According to PBEsol, the (010) surface of PtGe2 (Pnnm) (15.5 Å film) has a N(E) within ~0.2 eV of E_F of 0.442 states/eV per atom.

According to LDA, a sheet of BN has a mean in-plane stiffness (2D Young's modulus) of 282.8 N/m.

At the r2SCAN level, Ca2Mn3O8 (C2/m, #12) (remark: not the ground state) shows a theoretical band-gap energy of 1.94 eV.

At the rSCAN level, neutral F_i in Ge3N4 (I-43d, #220) (28-atom simulation cell, N-rich chemical potentials) (remark: doubtful: it includes the strain energy of another functional's geometry) shows a formation energy E_f of 0.67 eV.